Simulation summary

Formula & Space group & Theory & Remark & Highest optical phonon frequency at Γ [cm^-1] \\
\hline
MgAl$_{2}$Se$_{4}$ & I$\bar{4}$2m & PBEsol & without LO-TO splitting & 411 \\